Simulation summary

formula	method	energy difference ΔE with respect to the starting configuration [eV]
Si: silicon with 1 B, 1 P and 1 H added, and 1 Si removed, in charge state +1, structure 20c8e2	PBEsol	-0.71